Simulation summary

The recoil ejection of SiH from the surface of initially bare Si(111), with adatoms and rest atoms (2×2), then modified (added H: 1.3 per nm²) (T = 0 K, supercell area 1.54 nm², one trajectory following a 9.114 eV outward normal recoil of the whole SiH species, with its Si atom 1.49 Å deeper than the topmost atom and 3 Si–Si bonds to the surface) was studied in r2SCAN molecular dynamics, where its height gain of the SiH after 7.05 fs equals 0.54 angstrom, its height gain of the SiH after 14.73 fs equals 1.06 angstrom, its height gain of the SiH after 23.81 fs equals 1.55 angstrom, its height gain of the SiH after 35.09 fs equals 2.02 angstrom, its height gain of the SiH after 50.49 fs equals 2.54 angstrom and its height gain of the SiH after 70.29 fs equals 3.04 angstrom.